Rh$_{4}$Ni intermetallic (#87)
functional: SevenNet-l3i5 (machine-learned potential)
cell volume per atom: 14 A^3/atom

strontium copper germanide (Sr$_{3}$Cu$_{2}$Ge$_{3}$) (#63)
functional: r2SCAN
cell volume per atom: 25 A^3/atom

β-Sn$_{3}$N$_{4}$
functional: PBEsol+D3(BJ)
cell volume per atom: 17 A^3/atom

ordered In$_{0.2}$Al$_{0.8}$N (#82)
functional: PET-OMat-S (machine-learned potential)
cell volume per atom: 12 A^3/atom

Ti$_{7}$Cr$_{6}$ intermetallic (#166)
functional: PET-OMat-S (machine-learned potential)
cell volume per atom: 14 A^3/atom

thallium iron bromide (TlFeBr$_{3}$) (#62)
functional: PBEsol
cell volume per atom: 26 A^3/atom

As1 Be4 N6 Sb1 (#8)
functional: r2SCANh
cell volume per atom: 9 A^3/atom

ordered Ru$_{3}$Al$_{2}$Si$_{0.5}$Ge$_{0.5}$ (#12)
functional: r2SCAN
cell volume per atom: 13 A^3/atom

ordered LaLuTeSe$_{0.5}$S$_{0.5}$ (#10)
functional: PET-OMAD-S (machine-learned potential)
cell volume per atom: 27 A^3/atom

CaMgS2 (Cmcm)
functional: HSE06
cell volume per atom: 22 A^3/atom

Bi3SbSe2Te4 (Pm)
functional: HSE06+D3
cell volume per atom: 32 A^3/atom

YIrZn (Cmcm)
functional: r2SCAN
cell volume per atom: 19 A^3/atom

Bi1 C1 La3 (#221)
functional: SOGGA
cell volume per atom: 27 A^3/atom

Cs4KRb3Hg4Te4 (P222)
functional: PBEsol
cell volume per atom: 40 A^3/atom

vanadium boride (VB$_{3}$) (#12)
functional: HSE06
cell volume per atom: 8 A^3/atom

ordered BiSbS$_{1.5}$Te$_{1.5}$ (#6)
functional: r2SCAN+D3(BJ)
cell volume per atom: 30 A^3/atom